When HfAgGa in P6̄m2 is calculated with DFT (r2SCAN), the free-carrier plasma energy without interband screening is 4.45 eV, the minimum unscreened ħω_p over polarizations is 3.72 eV, the lowest plasmon energy is 13.66 eV, the interband absorption onset energy is 0.62 eV, the solar absorptance at zero transmittance is 46 % and the light transmittance τv of a 10 nm layer is 28 %.
We ran r2SCAN+rVV10 on La₈SnSb₃Te₄ in R3̄m and found that its free-carrier plasma energy without interband screening is 3.50 eV, its lowest plasmon energy is 1.00 eV, its width of the transparency window above the plasmon is 0.06 eV, its solar absorptance at zero transmittance is 65 %, its light transmittance τv of a 10 nm layer is 45 % and its width of the energy range where the principal components of Re ε differ in sign is 0.00 eV.
We ran r2SCAN+rVV10 on NiHfTe in Cmcm and found that its free-carrier plasma energy without interband screening is 4.38 eV, its minimum unscreened ħω_p over polarizations is 0.76 eV, its lowest plasmon energy is 17.64 eV, its solar absorptance at zero transmittance is 50 %, its light transmittance τv of a 10 nm layer is 29 % and its width of the energy range where the principal components of Re ε differ in sign is 1.33 eV.
We ran DFT (r2SCAN) on Zr₅Pd₄Zn in P4/mmm and found that its free-carrier plasma energy without interband screening is 4.62 eV, its minimum unscreened ħω_p over polarizations is 3.57 eV, its lowest plasmon energy is 11.96 eV, its −ε′/ε″ (633 nm) is 0.72, its solar absorptance at zero transmittance is 36 % and its light transmittance τv of a 10 nm layer is 39 %.
When CaNi₆Sn₆ in Immm is calculated with DFT (r2SCAN), the free-carrier plasma energy without interband screening is 3.21 eV, the minimum unscreened ħω_p over polarizations is 2.54 eV, the lowest plasmon energy is 15.34 eV, the solar absorptance at zero transmittance is 46 %, the light transmittance τv of a 10 nm layer is 26 % and the width of the energy range where the principal components of Re ε differ in sign is 0.00 eV.
We ran DFT (r2SCAN) on HfMoN₂ in Pnma and found that its free-carrier plasma energy without interband screening is 3.10 eV, its minimum unscreened ħω_p over polarizations is 2.55 eV, its lowest plasmon energy is 15.34 eV, its solar absorptance at zero transmittance is 55 %, its light transmittance τv of a 10 nm layer is 27 % and its width of the energy range where the principal components of Re ε differ in sign is 0.00 eV.
When TiV₂Pt in P4₂/mmc is calculated with DFT (r2SCAN), the free-carrier plasma energy without interband screening is 3.08 eV, the minimum unscreened ħω_p over polarizations is 2.54 eV, the lowest plasmon energy is 10.93 eV, the −ε′/ε″ (633 nm) is 0.31, the solar absorptance at zero transmittance is 34 % and the light transmittance τv of a 10 nm layer is 15 %.
We ran DFT (r2SCAN) on BaCa₄Si₃ in P4/mmm and found that its free-carrier plasma energy without interband screening is 1.53 eV, its minimum unscreened ħω_p over polarizations is 0.90 eV, its lowest plasmon energy is 11.80 eV, its solar absorptance at zero transmittance is 64 %, its light transmittance τv of a 10 nm layer is 34 % and its width of the energy range where the principal components of Re ε differ in sign is 0.00 eV.
When Y6As2Te3Se in C2/m is calculated with r2SCAN+rVV10, the free-carrier plasma energy without interband screening is 3.42 eV, the minimum unscreened ħω_p over polarizations is 2.66 eV, the lowest plasmon energy is 1.82 eV, the width of the transparency window above the plasmon is 0.00 eV, the solar absorptance at zero transmittance is 56 % and the light transmittance τv of a 10 nm layer is 63 %.
We ran DFT (r2SCAN) on YPd₅In₂ in I4/mmm and found that its free-carrier plasma energy without interband screening is 4.08 eV, its minimum unscreened ħω_p over polarizations is 3.64 eV, its lowest plasmon energy is 10.71 eV, its solar absorptance at zero transmittance is 44 %, its light transmittance τv of a 10 nm layer is 25 % and its width of the energy range where the principal components of Re ε differ in sign is 0.00 eV.
When Y₃RhGe₃ in C2/m is calculated with DFT (r2SCAN), the free-carrier plasma energy without interband screening is 2.30 eV, the minimum unscreened ħω_p over polarizations is 2.15 eV, the lowest plasmon energy is 15.38 eV, the solar absorptance at zero transmittance is 52 %, the light transmittance τv of a 10 nm layer is 32 % and the width of the energy range where the principal components of Re ε differ in sign is 0.00 eV.
When Ta₄W₃Rh in Pmmm is calculated with DFT (r2SCAN), the free-carrier plasma energy without interband screening is 5.06 eV, the minimum unscreened ħω_p over polarizations is 4.82 eV, the lowest plasmon energy is 23.43 eV, the −ε′/ε″ (633 nm) is 0.25, the solar absorptance at zero transmittance is 36 % and the light transmittance τv of a 10 nm layer is 18 %.